Computed values

Q: What does SCAN+rVV10 give for WNb3Se4Te4 in P3m1?
A: The DOS within ~0.4 eV of EF is 0.641 states/eV per atom.

Task: estimate the vdW-DF-cx result for Fe3Co2 in Fmmm.
Answer: net spin moment 2.16 μ_B/atom

Task: estimate the DFT-PBEsol result for Cd2VO4 in C2/m.
Answer: formation energy per atom -1.51 eV per atom

Q: What does DFT (LDA) give for Rb2Ag2SeTe in P-6m2 ((10-10) biaxial strain, ε = -1%)?
A: The E_strained − E_unstrained is 0.933 meV atom⁻¹ and the average in-plane normal stress (+ tensile, − compressive) is -0.551 GPa.